DFT results

| Crystal | System | Method | Remark | Result |
|---|---|---|---|---|
| diamond (C) | vanadium substitutional, q = +1, V displaced from the lattice site after relaxation | DFT (PBEsol) | from a small supercell, whose images affect the defect strongly | distance from V to C (the 3 nearest C among the neighbors of V and of its starting site) 1.75 Å; stretching force constant between V and C (the 3 nearest C among the neighbors of V and of its starting site) 32.1 eV/Å²; distance from V to C (the 4th nearest C among the neighbors of V and of its starting site) 2.08 Å; stretching force constant between V and C (the 4th nearest C among the neighbors of V and of its starting site) 8.3 eV/Å² |
| gas-phase reaction ZnCl(NHiPr) → ZnCl + NHiPr | - | a collision-limit estimate on ωB97M(2)//PBE0-D3(BJ) | not checked against measurements | log10 of an upper bound on the high-pressure rate constant in s⁻¹ (200 °C) -17.2; log10 of an upper bound on the high-pressure rate constant in s⁻¹ (300 °C) -10.9; log10 of an upper bound on the high-pressure rate constant in s⁻¹ (400 °C) -6.5 |
| an isolated pair of neutral Te and Xe atoms | lowest electronic state found, the interaction energy over the bare nuclei's repulsion | scalar-relativistic r2SCAN | not checked against measurements | screening function (0.35 Å apart) 0.0870; screening function (0.4 Å apart) 0.0698; screening function (0.45 Å apart) 0.0564; screening function (0.5 Å apart) 0.0463; screening function (0.6 Å apart) 0.0310; screening function (0.7 Å apart) 0.0217 |
| the reaction CH3OH* + F* → CH3O* + HF* on Mo(111) | - | RPBE//rev-vdW-DF2 | a lower minimum lies just before the saddle | activation barrier from the separately adsorbed reactants 0.69 eV |